In1 La1 Sn6 (space group P4/mmm, tetragonal) was studied in DFT-r2SCAN, where its real permittivity ε′ at 633 nm equals -21 and its imaginary relative permittivity (2nk) at 633 nm equals 27.
Co2 F2 O3 Se1 (space group Pnma, orthorhombic) was studied in r2SCAN+U, where its electron effective mass along a equals 8.1 m0.